Simulation summary

In3Y6PN2 (C2/m, monoclinic) by DFT-PBEsol (remark: without LO-TO splitting) → maximum zone-center phonon frequency (no LO-TO splitting) 386 cm-1